formula; symmetry; system; method; remark; a_iso(¹⁷O) [MHz]; electron–nuclear dipolar coupling constant T for ¹⁷O (A∥ = A_iso + 2T) [MHz]; nuclear quadrupole coupling constant of ¹⁷O [MHz]; Voronoi spin population of the atom [electrons]
alpha-quartz silica; -; Na interstitial (Na_i), charge 0, spin 1/2, about C1 symmetry, nucleus: O with 2 Si at 1.59 to 1.69 Å, 1.69 Å from the atom with the most spin; DD-PBE0 on HSE06 geometries; this charge is never the stable one; -135; -16.7; -4.37; 0.117
monoclinic HfO2; P21/c; vacancy of O next to a vacancy of O, charge -3, spin 1/2, on the O site with 4 Hf at a mean 2.20 Å and the O site with 4 Hf at a mean 2.20 Å, about Ci symmetry, nucleus: O with 3 Hf at 2.03 to 2.15 Å, 3.58 Å from the atom with the most spin, mean of 2 alike; DD-PBE0 on HSE06 geometries; -; -3.47; -0.71; -0.79; 0.014